Calculated properties

When LiAlTe2 (space group I-42d) (on the lattice of LiGaTe2) is calculated with DFT (PBEsol), the calculated smallest direct gap is 2.234 eV.